r²SCAN+rVV10 predicts that a neutral palladium self-interstitial in Sn₄In₂PdSr₂ (I4/mmm, #139) (36-atom simulation cell, with respect to the elemental phases) has an E_form of 0.0 eV. r²SCAN+rVV10 gives Bi2Sb2SeTe5 (Imm2) an electronic DOS in a window of about ±0.4 eV centered on the Fermi energy of 0.541 states/eV per atom. r²SCAN+D3(BJ) predicts that a freestanding sheet of PtSnVSe₆ (Cm, #8) (thickness 1 layer) (remark: doubtful) has an IP of 5.5 eV. rVV10 predicts that a neutral platinum vacancy defect (site 2 of 5) in In₃Pt₁₂Mo (P4/mmm, #123) (32-atom simulation cell, with respect to the elemental phases) has an E_form of 1.2 eV. HISS gives the (100) surface of SrCd2Ge2 (I4/mmm) (4.5 Å film) an electronic DOS in a window of about ±0.2 eV centered on the Fermi energy of 0.284 states/eV per atom. GGA-PBEsol gives the (010) surface of CuInS2 (Pna21) (3.9 Å film) an E_surf of 0.5 J m-2. HSE12s gives a (001) slab of elemental selenium (≈11 Å thick, Se → S substitution at the outermost Se sites) an electronic DOS in a window of about ±0.2 eV centered on the Fermi energy of 0.146 states/eV per atom. r²SCAN gives potassium substituting for lanthanum (site 1 of 2) in cubic lanthanum(III) oxide (1/16 substitution) a cell parameter a of 11.41 Å, a ⟨dNN⟩ (dopant site, 6-fold coordination) of 2.737 Å and a per-atom volume change ΔV/V0 of 0.932 %. PBEsol+DMFT predicts that indium substituting for tantalum in ordered BaTa₀.₅Nb₀.₅O₃ (Fm3̄m, #225) (1/4 substitution) has a largest screened d-shell local moment in the paramagnetic phase of 0.865 Bohr magnetons and a largest instantaneous d-shell magnetic moment of 1.764 Bohr magnetons. GGA-PBEsol gives Au substituting for Cd (site 1 of 2) in Mg5Cd3S8 (P-4) (1 in 6) (remark: doubtful: the cell isn't fully relaxed) a substitution energy E_sub of 2.5 eV. HISS gives the (11-20) surface of BaPd2Au (R-3m) (4.6 Å film) a work function φ of 3.6 eV. HISS predicts that WHf₂Si₂ (P4/mbm, #127) has a calculated energy band gap of 0.0 eV.